DFT results

| crystal | system | method | remark | result |
|---|---|---|---|---|
| krypton–tellurium neutral-atom pair in isolation | lowest-energy spin-unrestricted solution found | scalar-relativistic LDA | unlike r2SCAN's | Nα − Nβ at R = 0.35 Å 2 |
| argon–potassium neutral-atom pair in isolation | lowest-energy spin-unrestricted solution found | scalar-relativistic r²SCAN | - | Nα − Nβ at R = 1.3 Å 1; Nα − Nβ at R = 1.4 Å 1; Nα − Nβ at R = 1.5 Å 1; Nα − Nβ at R = 1.6 Å 1; Nα − Nβ at R = 1.8 Å 1; Nα − Nβ at R = 2 Å 1 |
| molybdenum–rhenium neutral-atom pair in isolation | lowest-energy spin-unrestricted solution found | scalar-relativistic r²SCAN | - | Nα − Nβ at R = 1 Å 1; Nα − Nβ at R = 1.1 Å 1; Nα − Nβ at R = 1.2 Å 1; Nα − Nβ at R = 1.3 Å 1; Nα − Nβ at R = 1.4 Å 1; Nα − Nβ at R = 1.5 Å 1 |
| an isolated pair of neutral Sr and Sn atoms | lowest electronic state found, spin-unrestricted | scalar-relativistic ωB97M-V | unlike r2SCAN's | Nα − Nβ at R = 0.7 Å 0.00; Nα − Nβ at R = 2.2 Å 0.00 |
| iron–mercury neutral-atom pair in isolation | lowest-energy spin-unrestricted solution found | scalar-relativistic r²SCAN | spin-contaminated, so the true ground state's may differ | Nα − Nβ at R = 0.5 Å 0.00; Nα − Nβ at R = 1 Å 0.00; Nα − Nβ at R = 1.5 Å 2 |
| rhodium–gold neutral-atom pair in isolation | lowest-energy spin-unrestricted solution found | scalar-relativistic Hartree-Fock | unlike r2SCAN's | Nα − Nβ at R = 0.5 Å 2; Nα − Nβ at R = 0.6 Å 2; Nα − Nβ at R = 0.7 Å 2; Nα − Nβ at R = 1.4 Å 4; Nα − Nβ at R = 1.6 Å 4 |
| titanium–vanadium neutral-atom pair in isolation | lowest-energy spin-unrestricted solution found | scalar-relativistic r²SCAN | - | Nα − Nβ at R = 1.1 Å 1; Nα − Nβ at R = 1.2 Å 1; Nα − Nβ at R = 1.3 Å 1; Nα − Nβ at R = 1.5 Å 3; Nα − Nβ at R = 1.6 Å 3; Nα − Nβ at R = 1.8 Å 3 |
| an isolated pair of neutral F and Pb atoms | lowest electronic state found, spin-unrestricted | scalar-relativistic r²SCAN | - | Nα − Nβ at R = 1.3 Å 1; Nα − Nβ at R = 1.4 Å 1; Nα − Nβ at R = 1.5 Å 1; Nα − Nβ at R = 1.6 Å 1; Nα − Nβ at R = 1.8 Å 1 |
| an isolated pair of neutral Ar and Ba atoms | lowest electronic state found, spin-unrestricted | scalar-relativistic r²SCAN | - | Nα − Nβ at R = 0.25 Å 2; Nα − Nβ at R = 0.35 Å 2; Nα − Nβ at R = 0.45 Å 0.00; Nα − Nβ at R = 0.5 Å 0.00; Nα − Nβ at R = 0.6 Å 0.00; Nα − Nβ at R = 0.7 Å 0.00 |
| an isolated pair of neutral Sn and La atoms | lowest electronic state found, spin-unrestricted | scalar-relativistic Hartree-Fock | unlike r2SCAN's | Nα − Nβ at R = 0.6 Å 5; Nα − Nβ at R = 0.8 Å 5; Nα − Nβ at R = 2.4 Å 3; Nα − Nβ at R = 2.6 Å 5 |
| helium–vanadium neutral-atom pair in isolation | lowest-energy spin-unrestricted solution found | scalar-relativistic r²SCAN | - | Nα − Nβ at R = 2.2 Å 5; Nα − Nβ at R = 2.4 Å 5 |
| an isolated pair of neutral Li and Sr atoms | lowest electronic state found, spin-unrestricted | scalar-relativistic LDA | unlike r2SCAN's | Nα − Nβ at R = 1.4 Å 1; Nα − Nβ at R = 1.5 Å 1; Nα − Nβ at R = 1.6 Å 1 |
| vanadium–niobium neutral-atom pair in isolation | lowest-energy spin-unrestricted solution found | scalar-relativistic ωB97M-V | unlike r2SCAN's | Nα − Nβ at R = 1.5 Å 0.00; Nα − Nβ at R = 1.8 Å 2 |
| scandium–thallium neutral-atom pair in isolation | lowest-energy spin-unrestricted solution found | scalar-relativistic r²SCAN | spin-contaminated, so the true ground state's may differ | Nα − Nβ at R = 2.2 Å 2; Nα − Nβ at R = 2.4 Å 2; Nα − Nβ at R = 2.6 Å 2 |
| magnesium–zirconium neutral-atom pair in isolation | lowest-energy spin-unrestricted solution found | scalar-relativistic r²SCAN | - | Nα − Nβ at R = 0.5 Å 2; Nα − Nβ at R = 0.6 Å 0.00; Nα − Nβ at R = 0.7 Å 0.00; Nα − Nβ at R = 0.8 Å 0.00; Nα − Nβ at R = 0.9 Å 0.00; Nα − Nβ at R = 1 Å 4 |
| an isolated pair of neutral Kr and Cd atoms | lowest electronic state found, spin-unrestricted | scalar-relativistic r²SCAN | - | Nα − Nβ at R = 2.2 Å 0.00; Nα − Nβ at R = 2.4 Å 0.00; Nα − Nβ at R = 2.6 Å 0.00; Nα − Nβ at R = 2.8 Å 0.00; Nα − Nβ at R = 3 Å 0.00; Nα − Nβ at R = 3.25 Å 0.00 |
| an isolated pair of neutral Ga and Nb atoms | lowest electronic state found, spin-unrestricted | scalar-relativistic r²SCAN | - | Nα − Nβ at R = 1.3 Å 2; Nα − Nβ at R = 1.4 Å 2; Nα − Nβ at R = 1.5 Å 2; Nα − Nβ at R = 1.6 Å 2; Nα − Nβ at R = 1.8 Å 2; Nα − Nβ at R = 2 Å 6 |
| selenium–xenon neutral-atom pair in isolation | lowest-energy spin-unrestricted solution found | scalar-relativistic PBE0 | unlike r2SCAN's | Nα − Nβ at R = 0.45 Å 2 |
| fluorine–hafnium neutral-atom pair in isolation | lowest-energy spin-unrestricted solution found | scalar-relativistic CCSD(T) | unlike r2SCAN's | Nα − Nβ at R = 0.8 Å 3 |
| indium–antimony neutral-atom pair in isolation | lowest-energy spin-unrestricted solution found | scalar-relativistic Hartree-Fock | unlike r2SCAN's | Nα − Nβ at R = 0.35 Å 2; Nα − Nβ at R = 0.4 Å 2; Nα − Nβ at R = 0.45 Å 2; Nα − Nβ at R = 0.6 Å 4; Nα − Nβ at R = 0.9 Å 2; Nα − Nβ at R = 2 Å 2 |
| krypton–lutetium neutral-atom pair in isolation | lowest-energy spin-unrestricted solution found | scalar-relativistic r²SCAN | - | Nα − Nβ at R = 0.35 Å 1; Nα − Nβ at R = 0.4 Å 1; Nα − Nβ at R = 0.45 Å 1; Nα − Nβ at R = 0.5 Å 1; Nα − Nβ at R = 0.6 Å 1; Nα − Nβ at R = 0.7 Å 1 |
| molybdenum–rhodium neutral-atom pair in isolation | lowest-energy spin-unrestricted solution found | scalar-relativistic PBE0 | unlike r2SCAN's | Nα − Nβ at R = 0.45 Å 3 |
| potassium–niobium neutral-atom pair in isolation | lowest-energy spin-unrestricted solution found | scalar-relativistic MP2 | less sure, as one determinant describes the pair poorly; unlike r2SCAN's | Nα − Nβ at R = 2 Å 4 |
| silicon–rhodium neutral-atom pair in isolation | lowest-energy spin-unrestricted solution found | scalar-relativistic r²SCAN | - | Nα − Nβ at R = 1.1 Å 1; Nα − Nβ at R = 1.2 Å 1; Nα − Nβ at R = 1.3 Å 1; Nα − Nβ at R = 1.4 Å 1; Nα − Nβ at R = 1.5 Å 1; Nα − Nβ at R = 1.6 Å 1 |